Crystal; Space group; Theory; Result; experiment
rhombohedral ScCaSe₂; R3̄m; r²SCAN; bulk modulus 68 GPa; -
tetragonal AgSbF₄; I4₁md; r²SCAN; "electron mass (in the ab plane) 6.7 m_e; electron mass (along c) 0.59 m_e"; -
tetragonal Al₄Fe₈Y; I4/mmm; r²SCAN; "unscreened plasma energy of free electrons 3.49 eV; least unscreened plasma energy over polarisations 3.14 eV; lowest plasmon 16.60 eV; plasmonic quality −ε1/ε2 at 633 nm 0.51; sunlight absorbed by an opaque piece 35 %; daylight through a 10 nm film 26 %"; -
orthorhombic SnAu₁₀Ca; Pmmm; r²SCAN; "states at the Fermi level per eV per atom of its element (Ca 3d) 0.24; states at the Fermi level per eV per atom of its element (Au 5d) 0.11; states at the Fermi level per eV per atom of its element (Sn 5s) 0.060; states at the Fermi level per eV per atom of its element (Sn 5p) 1.23"; -
Y7Pd3; P63mc; r²SCAN; states at the Fermi level 1.10 per eV per atom; -
BaMnO3; P-6m2; r²SCAN+U shifted to the HSE06 gap; "onset of direct absorption at 1 per μm 3.67 eV; calculated onset above band gap 0.17 eV; onset of direct absorption at 10 per μm 3.75 eV; direct absorption at 589 nm 0.00 per μm; efficiency of an ideal solar cell 0.5 μm thick by direct absorption 0.7 %"; -
K2TlCeCl6; P21/c; r²SCAN+U; net moment 0.10 μB per atom; -
tetragonal MnAgSeF₂; P4/mmm; r²SCAN; "permittivity at 633 nm (ε1) -0.42; permittivity at 633 nm (ε2) 0.41"; -
orthorhombic VNbAs₂; Pnma; r²SCAN; net moment 0.00 μB per atom; -
triclinic HCl₃; P1̄; r²SCAN+rVV10; mean electron mass 0.86 electron masses; -
orthorhombic InI₂; Pnna; r²SCAN+rVV10; "shear modulus 6.0 GPa; Young's modulus 15.7 GPa; Poisson ratio 0.31; density 4.83 g/cm³; hydrostatic bulk modulus 13.8 GPa; universal anisotropy index 0.31"; density = 4.71 g/cm³ (298 K)
orthorhombic SrAs₂; Pnma; r²SCAN+rVV10; states at the Fermi level 0.11 per eV per atom; -